Calculated properties

crystal	space group	method	remark	formation enthalpy [eV per atom]
intermetallic Ni5PdFe2	#139	HSE06	doubtful: it includes the strain energy of another functional's geometry	-0.22
Li4CuNCl2	Immm	SCAN	doubtful: it includes the strain energy of another functional's geometry	-1.22
TbSeO3Cl	#62	r²SCAN	-	-2.22
intermetallic TiV3	#63	rVV10	doubtful: it includes the strain energy of another functional's geometry	0.06
Ta2Hf2Te3SSe4	#8	r2SCAN+D3(BJ)	-	-1.04
Zr2CoGe2 (zirconium cobalt germanide)	#12	HSE06	-	-0.71
La7Bi3N2 (lanthanum bismuth nitride)	#65	r2SCAN+D4+SOC	-	-1.15
Zn2Ba4AsP3	#1	SevenNet-0 (machine-learned potential)	-	-0.94